Calculated properties

1. GaBr₂I (P6₃/mmc, #194): rSCAN (remark: doubtful: it includes the strain energy of another functional's geometry) formation energy -0.40 eV per atom
2. LiAgIn₂Se₄ (Aem2, #39): SevenNet-0 (machine-learned potential) mean atomic volume 28.2 A^3/atom